DFT results

Task: estimate the r²SCAN+rVV10 result for CuCd₂GaTe₄ (I-42m) (remark: no self-trapped carrier was found).
Answer: hole self-trapping energy 0.00 eV

Q: What does r2SCAN meta-GGA give for ScCo₂Ga (Fm-3m)?
A: The spin polarisation of the current, negative for the minority spin is 0.00 %, the lowest plasma frequency of any direction is 3.51 eV, the highest plasma frequency of any direction is 3.51 eV, the resistivity times mean free path is 17.3 10⁻¹⁶ Ω m², the resistivity times mean free path, along the best axis is 17.3 10⁻¹⁶ Ω m² and the resistivity times mean free path, along the worst axis is 17.3 10⁻¹⁶ Ω m².

Task: estimate the band alignment (HSE06, as a correction to r²SCAN+rVV10) result for a (0001) slab of ZnGeO₃ ilmenite.
Answer: margin for making hydrogen at pH 7 by HSE06 1.02 eV, margin for making oxygen at pH 7 by HSE06 2.25 eV and limiting margin for splitting neutral water by HSE06 at the most stable face 1.02 eV

Q: What does r²SCAN+rVV10 give for a (111) slab of Rb₂Pb₂Te₃ (Pnma)?
A: The surface energy is 0.3 J/m2.

Q: What does an optimally tuned hybrid with spin-orbit coupling give for HgBeS2 (I-42d)?
A: The theoretical band gap is 2.8 eV.

Q: What does r2SCAN meta-GGA give for Rb₃Y(BO₃)₂ (P-3m1)?
A: The formation energy is -2.7 eV/atom.

Q: What does r²SCAN+U give for a (100) slab of SrMn₂F₆ (Pnma)?
A: The surface energy is 0.7 J/m2.

Task: estimate the the study of a defect (r²SCAN, along one configuration coordinate) result for Ni on Si's site in Mg2Si2As3P (C2).
Answer: width of the defect's emission band at half its height, at 300 K 0.23 eV and defect's Huang-Rhys factor 5.5

Task: estimate the r2SCAN meta-GGA result for Mn₂Os₇ (P-3m1).
Answer: density 19.22 g/cm³, energy above competing phases 305 meV/atom, cohesive energy 6.78 eV/atom and states at Fermi level 0.64 per eV per atom

Task: estimate the r2SCAN meta-GGA result for a (101) slab of Pd₃Bi (Pmma).
Answer: surface energy 1.1 J/m2

Q: What does r2SCAN meta-GGA give for BaY₂PdO₅ (P4/mbm)?
A: The density is 6.68 g/cm³, the energy above competing phases is -2 meV/atom and the cohesive energy is 6.13 eV/atom.

Task: estimate the r2SCAN meta-GGA result for Pr₂Pd₃Al₅ (Ibam).
Answer: bulk modulus 101 GPa

Q: What does r2SCAN meta-GGA give for Hf₂Fe₃Ir (P6₃/mmc)?
A: The mean energy of a set of vacancies is 2.74 eV.

Q: What does r²SCAN+rVV10 give for 1T-HfTe₂?
A: The density is 7.77 g/cm³, the energy above competing phases is -124 meV/atom, the cohesive energy is 4.87 eV/atom and the states at Fermi level is 0.13 per eV per atom.

Task: estimate the r²SCAN (on a learned potential's structures, which DFT didn't relax again where its forces were small, with any size correction from that potential's own relaxations) result for Zn₂SnO₄ (P4₁22) (ion: H, by: interstitial, directions: 1).
Answer: migration barrier for interstitial H along the easiest path 0.301 eV

Q: What does r2SCAN meta-GGA give for a (101) slab of kesterite-type Cu₂ZnSiTe₄?
A: The surface energy is 0.4 J/m2.

Q: What does DD-RSH-CAM give for Tm₂S₃ (P2₁/m) (remark: 4f levels left out)?
A: The theoretical band gap is 2.3 eV.
Experimentally, Tm2S3 (cubic) has a band gap of 2.43 eV.

Task: estimate the r2SCAN meta-GGA result for CeMnSi₂ (Cmcm).
Answer: formation energy -0.7 eV/atom

Q: What does r2SCAN meta-GGA give for a (0001) slab of Nowotny phase Nb₅Si₃N?
A: The surface energy is 2.3 J/m2.

Task: estimate the r²SCAN+rVV10 result for the (100) surface of xenotime YPO4 (I41/amd).
Answer: semilocal ionisation energy 7.95 eV and semilocal electron affinity 1.35 eV

Task: estimate the HSE06 hybrid DFT result for GeAs₄Te₇ (P-3m1).
Answer: theoretical band gap 0.5 eV

Task: estimate the r2SCAN meta-GGA result for a (11-20) slab of MnCo₅Ga₂ (R-3m).
Answer: work function 4.6 eV

Q: What does r2SCAN meta-GGA give for a (10-11) slab of BaAu₂ (P6/mmm) (slab: large)?
A: The adsorption energy of H by r2SCAN is 0.092 eV.

Q: What does r²SCAN+rVV10 give for MnRh₇Se₃₆Cl₂₄ (P1)?
A: The shear modulus is 9 GPa and the Young's modulus is 23 GPa.

Q: What does r2SCAN meta-GGA give for Er₃Rh₂In₃ (P-62m)?
A: The bulk modulus is 90 GPa.

Task: estimate the the study of a defect (r²SCAN, against HSE06's band edges) result for a Zn-on-Bi substitution (ZnBi) in Ca₂Bi₂O₅ (P-1).
Answer: defect's formation energy in mid-gap, under the growth that favours it 0.86 eV

Task: estimate the r2SCAN meta-GGA result for the (0001) surface of Li2MnN2 (P-3m1).
Answer: surface energy 0.3 J/m2

Task: estimate the r2SCAN meta-GGA result for BaMnCuAs₂ (P4/nmm).
Answer: shear modulus 30 GPa and Young's modulus 76 GPa

Q: What does r2SCAN meta-GGA give for Mg₂ScTaO₆ (R3)?
A: The density is 5.61 g/cm³, the energy above competing phases is 15 meV/atom and the cohesive energy is 6.52 eV/atom.

Q: What does r²SCAN+rVV10 give for Y₃BiTe₂ (Immm) (remark: 100% if the elements aren't told apart)?
A: The share of the equilibrium shape on its main form of face is 67 %.

Task: estimate the r2SCAN meta-GGA result for dilute-limit Co incorporation in Hf₆N (P-31m).
Answer: heat of solution of Co 1.33 eV, heat of solution of Co at saturation 2.15 eV and change of volume by one atom of Co 10.1 Å³

Q: What does r2SCAN meta-GGA give for a neutral W monovacancy (VW) in YWN₂ (Pnma) (W-rich)?
A: The formation energy is 2.3 eV.